Calculations on the complex of TaH2Cl3 with AlH2Cl formed when TaHCl4 and AlH3 exchange ligands in the gas phase (spin singlet) with PBE0-D3(BJ)//ωB97X-D3(BJ) (remark: not checked against measurements) yield a ΔH(298 K) relative to separated reactants of -162.4 kJ mol⁻¹.
With PBE0-D3(BJ)//ωB97X-D3(BJ), we obtain for the product complex of the gas-phase ligand exchange Al(C2H5)2(CH3) + Al(CH3)3 → Al(C2H5)(CH3)2 + Al(C2H5)(CH3)2 (singlet) (remark: not checked against measurements) a ΔH(298 K) relative to separated reactants of -97.6 kJ mol⁻¹.
Calculations on the reactant complex of the gas-phase ligand exchange Hf(N(CH3)2)3Cp + SiH2Cl2 → Hf(N(CH3)2)2CpCl + SiH2ClN(CH3)2 (singlet) with PBE0-D3(BJ)//ωB97X-D3(BJ) (remark: not checked against measurements) yield a ΔH(298 K) relative to separated reactants of -35.5 kJ mol⁻¹.
With ωB97M-V//ωB97X-D3(BJ), we obtain for the complex of Hf(CH3)2Cl2 with Al(CH3)2Cl formed when Hf(CH3)Cl3 and Al(CH3)3 exchange ligands in the gas phase (spin singlet) (remark: not checked against measurements) a ΔH(298 K) relative to separated reactants of -69.1 kJ mol⁻¹.